Calculated properties

Compound; Space group; Case; Method; Zr magnetic moment [μB]; Relaxation volume [Å³]; Minimum Zr-C distance [Å]; Minimum Zr-Al distance [Å]
V2AlC (vanadium aluminum carbide); P63/mmc, No. 194; Zr_V; r2SCAN; 0; 10.5; 2.19; 2.75